Computed values

2H-silicon carbide [P63mc, no. 186] (+0.8% (10-10) biaxial strain) was studied in GFN1-xTB (tight binding), where its orientationally averaged effective hole mass (harmonic average) equals 1.036 m₀, its strain energy per atom equals 2.049 meV per atom and its mean in-plane normal stress in the tension-positive convention equals 3.597 GPa. In the lab, unstrained SiC (6H, P63mc) shows a hole mass of 1 m_e.
rhombohedral AlInCdO4 [R3m, no. 160] (-0.75% (0001) biaxial strain) was studied in PBEsol (remark: without LO-TO splitting), where its highest Γ-point phonon frequency equals 669 cm^-1.